DFT results

* rearranged form of fluorinated monoclinic HfO2(-111), with F, then modified (O replaced by 2 F: 0.8 per nm²), recoil ejection of HfF3 from the surface, HfF3 with 3 Hf-F bonds to the surface given 9.752 eV of translational energy straight out along the normal, its Hf starting 1.07 Å under the highest atom, single run in a 1.31 nm² cell at 0 K: r2SCAN molecular dynamics (remark: may be off, as the trajectory didn't conserve energy well) normal kinetic energy of HfF3 at 20.04 fs 8.56 eV, normal kinetic energy of HfF3 at 38.04 fs 7.07 eV, normal kinetic energy of HfF3 at 62.04 fs 5.63 eV, normal kinetic energy of HfF3 at 86.04 fs 4.81 eV, normal kinetic energy of HfF3 at 110.04 fs 4.30 eV, normal kinetic energy of HfF3 at 137.04 fs 3.91 eV
* α-cristobalite SiO2(101) with 4.9 Q3 silanols (single Si-OH) per nm², reaction O-Mn(C5H5)* + N2H4 → O-Mn(NHNH2)* + CpH (co-reactant's ligand exchange; following O-H* + MnCp2 → O-Mn(C5H5)* + CpH; the grafted Mn is bonded to one O and one OH of the surface), 1.63 nm² simulation cell: transition-state theory on RPBE//r2SCAN+rVV10 (remark: r2SCAN+rVV10 missed its lab check on barriers; the reference surface isn't in its lowest form) log10(rate/s⁻¹) per free site from the gas at 1 Torr, 100 °C -5.9, log10(rate/s⁻¹) per free site from the gas at 1 Torr, 200 °C -4.6, log10(rate/s⁻¹) per free site from the gas at 1 Torr, 300 °C -3.6, log10(rate/s⁻¹) per free site from the gas at 1 Torr, 400 °C -3.0, log10 of the rate constant in s⁻¹ from the adsorbed state at 100 °C 3.1, log10 of the rate constant in s⁻¹ from the adsorbed state at 200 °C 5.0